Calculated properties

Formula & System & Functional & Remark & Thermochemical threshold energy at 0 K [eV] \\
\hline
electron-impact dissociative attachment of Ta(SiH3)Cl4 gas forming Ta(SiH3)Cl3 and Cl⁻ & - & CCSD(T)//ωB97X-D3(BJ) & not checked against measurements & 0.33 \\
gas-phase dissociative electron attachment e⁻ + Pt(C2Me2)(CO)2 → Pt(CO)2⁻ + MeC≡CMe & C2Me2: 2-butyne & r²SCAN-D4//ωB97X-D3(BJ) & not checked against measurements & 0.27 \\
reaction TiF4(OH2)(g) + e⁻ → TiF3(OH2)⁺(g) + F(g) + 2e⁻ & - & CCSD(T)//ωB97X-D3(BJ) & not checked against measurements; some of this molecule's thresholds have a large triples correction & 13.01 \\
the gas-phase dissociative ionization e⁻ + Nb(CF3)Cl4 → Nb(CF3)Cl3⁺ (rearranged) + Cl + 2 e⁻ & - & B2GP-PLYP-D3(BJ)//ωB97X-D3(BJ) & not checked against measurements & 11.22 \\
gas-phase ion-pair formation e⁻ + SbCl3(PMe3) → SbCl2(PMe3)⁺ + Cl⁻ + e⁻ & - & CCSD(T)//ωB97X-D3(BJ) & not checked against measurements & 5.58 \\
gas-phase dissociative electron attachment e⁻ + Cu(allyl)2 → Cu(allyl) + allyl⁻ & - & CCSD(T)//ωB97X-D3(BJ) & not checked against measurements & 1.21 \\
gas-phase dissociative electron attachment e⁻ + Cu(nacnac)(PF3) → Cu(PF3) + nacnac⁻ & nacnac: N,N'-dimethyl-2,4-pentanediiminato & PBE0-D3(BJ)//ωB97X-D3(BJ) & not checked against measurements & 2.74 \\
gas-phase ion-pair formation e⁻ + Cu(acac)(py) → Cu(acac)⁻ + pyridine⁺ + e⁻ & acac: acetylacetonato, py: pyridine & r²SCAN-D4//ωB97X-D3(BJ) & not checked against measurements & 9.86 \\